Computed values

1. BaNi2HfO6 (space group Pm): r2SCAN+U formation energy -2.12 eV/atom
2. GeMoO5 (space group Ima2): r²SCAN formation energy -1.92 eV/atom